Relaxed structures from a DFT study of the gas-phase protolysis Ni(OH)Cl + H2O → Ni(OH)2 + HCl

They can include metastable forms and fragments. Learned potentials proposed many of the starting structures.

The reactants' complex (1 Cl, 3 H, 1 Ni and 2 O atoms, triplet), relaxed in ωB97X-D3(BJ):
7
pbc="F F F"
Ni -0.233 -0.113 -0.876
Cl 0.34 1.004 -2.586
O -1.143 -0.948 0.419
H -1.967 -1.4 0.213
O 1.118 0.276 0.647
H 0.56 -0.027 1.385
H 1.326 1.208 0.797
